Computed values

[GGA-PBEsol] hexagonal ScRbO2 in P6_3/mmc, no. 194: energy of formation = -2.50 eV/atom
[PET-OMat-S (machine-learned potential)] cubic AuCu4Sb in F-43m, no. 216: energy of formation = 0.05 eV/atom
[DFT-LDA] cubic CaY2O4 in Fd-3m, no. 227 (remark: doubtful: it includes the strain energy of another functional's geometry): energy of formation = -3.75 eV/atom
[DFT-LDA] KNbO2 in R3m: energy of formation = -2.51 eV/atom
[GGA-PBEsol] B2 NiAl: energy of formation = -0.69 eV/atom; vs observed: formation enthalpy -118.5 kJ/mol (β)
[GGA-PBEsol] tetragonal ReSn4 in I4/mmm, no. 139: energy of formation = 0.20 eV/atom
[HSE] SrPt2Ag3 in P6/mmm: energy of formation = -0.33 eV/atom
[AM05] Sc4Ga5Si3 in Cm: energy of formation = -0.50 eV/atom
[optB88-vdW] trigonal Ta2W7 in P-3m1, no. 164: energy of formation = -0.09 eV/atom
[PET-OMAD-S (machine-learned potential)] Ca2BaTe3 in P-3m1: energy of formation = -1.67 eV/atom
[optB88-vdW] tetragonal ScCu2Ga in P4/mmm, no. 123: energy of formation = -0.22 eV/atom
[r²SCAN] orthorhombic In2GaSb3 in Cmc2_1, no. 36: energy of formation = -0.22 eV/atom
[BEEF-vdW] Bi2TeSe2 in C2/m: energy of formation = -0.36 eV/atom; vs observed: Bi2TeSe2 (R-3m): formation enthalpy -128 kJ/mol
[GGA-PBEsol] tetragonal TiGaAs in P4/nmm, no. 129: energy of formation = -0.56 eV/atom
[OFR2] Ba2CaTaO6 in C2/m: energy of formation = -2.92 eV/atom
[MACE-MPA-0+D3(BJ) (machine-learned potential)] triclinic Li2Tl2STeSe2 in P1, no. 1: energy of formation = -0.59 eV/atom
[SevenNet-l3i5 (machine-learned potential)] monoclinic Eu4O4SeS in C2/m, no. 12: energy of formation = -2.44 eV/atom
[MS-B86bl] WRuCoPt in Pmmm (remark: doubtful: it includes the strain energy of another functional's geometry): energy of formation = -0.15 eV/atom
[HSE] rhombohedral SnGePAs in R3m, no. 160 (remark: doubtful: it includes the strain energy of another functional's geometry): energy of formation = 0.17 eV/atom
[r²SCAN] LuSc4 in I4/mmm: energy of formation = 0.06 eV/atom
[GGA-PBEsol] Ga3AlPN3 in Pm: energy of formation = -0.54 eV/atom
[HSE] rhombohedral Pb4SnSe3Te2 in R3m, no. 160: energy of formation = -0.50 eV/atom
[PBEsol+SOC] TiNbAlC in P-6m2 (remark: doubtful: it includes the strain energy of another functional's geometry): energy of formation = -0.71 eV/atom
[DFT-LDA] V4I5Br3 in Cm (remark: not the ground state; doubtful: it includes the strain energy of another functional's geometry): energy of formation = -0.91 eV/atom